crystal, symmetry, case, theory, result
VNi, P21/m, "+1.6% uniaxial strain along [010], other dimensions held", r2SCAN meta-GGA, mean nearest-neighbour distance 2.465 angstrom; shortest V–neighbor distance in the first coordination shell 2.465 angstrom; maximum distance from V to its first-shell neighbors 2.769 angstrom
trigonal As6 Ga1 In5, P31m, in the unit cell of In₅GaP₆, r2SCAN meta-GGA, mean nearest-neighbour distance 2.477 angstrom; mean distance between the arsenic site and the 4 closest atoms 2.526 angstrom
rhombohedral Mg1 Mn6 Se5 Te2, R3m, in the unit cell of MgZn₆Se₅Te₂, r2SCAN meta-GGA, mean nearest-neighbour distance 2.515 angstrom; mean distance between the manganese site and the 4 closest atoms 2.522 angstrom
monoclinic Ge2 O7 Sc1 Y1, C2, -2.4% biaxial (001) strain at constant perpendicular cell length, HSE06 hybrid DFT, mean nearest-neighbour distance 1.801 angstrom; shortest O–neighbor distance in the first coordination shell 1.725 angstrom; maximum distance from O to its first-shell neighbors 1.749 angstrom
trigonal Ca1 La2 Te3, P3̄m1, sheared by +3.6% between the [0001] and [11̄00] axes, r2SCAN meta-GGA, mean nearest-neighbour distance 3.135 angstrom; shortest La–neighbor distance in the first coordination shell 3.151 angstrom; maximum distance from La to its first-shell neighbors 3.347 angstrom
RbGaGe, P63/mmc, on the lattice of KGaGe, HSE06 hybrid DFT, mean nearest-neighbour distance 2.860 angstrom; mean distance between the rubidium site and the 12 closest atoms 3.684 angstrom
rhombohedral Cl6 Rb1 Sn2 Tl1, R3, in the unit cell of RbTlPb₂Cl₆, DFT (PBEsol), mean nearest-neighbour distance 2.768 angstrom; mean distance between the tin site and the 6 closest atoms 2.843 angstrom
orthorhombic Hf3 N4 Sc1, Cmmm, in the unit cell of ScTi₃N₄, DFT (PBEsol), mean nearest-neighbour distance 2.123 angstrom; mean distance between the hafnium site and the 6 closest atoms 2.135 angstrom